Calculated properties

Hf2TiVO8 (P1), neutral vanadium-on-Hf antisite (site 2 of 2), 36-atom simulation cell | DFT (r2SCAN) | average nearest-neighbor outward relaxation at the defect site -0.069 Å | largest displacement of a host atom 0.239 Å
beta-gallia(100) surface, 17.9 Å thick | PBEsol+D3 | ionization energy 7.01 eV
WPBr, nanosheet | PW91 (remark: doubtful) | EA 2.92 eV
BiSbI6 (P312), nanosheet, 2L | HSE06@PBE | theoretical E_g 2.77 eV
ordered Ta0.5Nb0.5Ru (P4/mmm), W replacing Ta (WTa), 1-in-8 replacement | DFT (r2SCAN) (remark: doubtful: it includes the strain energy of another functional's geometry) | substitutional energy 1.37 eV
diruthenium phosphide(111) surface (Fm-3m), 12.7 Å thick | DFT-LDA (remark: doubtful: it includes the strain energy of another functional's geometry) | surface energy per unit area 2.24 J/m^2
Ba2BiTaO6 (Pm), neutral interstitial O (O(i)), 30-atom supercell, referenced to the pure elements | MACE-MPA-0 (machine-learned potential) | ΔE_f -1.00 eV
InP, (110) film, about 8 Å thick | DFT (r2SCAN) | ionization energy 5.46 eV